Simulation summary

CuMg$_{3}$O$_{4}$ (I4/mcm)
functional: r²SCAN
largest site-resolved magnetic moment: 0.55 μ_B
magnetisation μ$_{0M}$: 0.00 T
ferromagnetic stabilization energy relative to the lowest competing magnetic order: -64 meV per magnetic atom